DFT results

At the DFT-PBEsol level, CrNi6Sn [P4/mmm] shows a mean atomic volume of 12 Å3/atom.